Simulation summary

Formula & Functional & Remark & Energy of substitutional Ga relative to the lowest-energy Ga configuration there [eV] & E(Ga_Ru + V_Ru pair) − E(most stable Ga state there) [eV] & ΔE of the Ga interstitial or interstitialcy vs. the most stable Ga configuration there [eV] \\
\hline
Ga diffusion along the Σ7 (21-30)[0001] symmetric tilt grain boundary in hcp Ru & r²SCAN & this method missed its lab check & 0.00 & 0.78 & 1.35 \\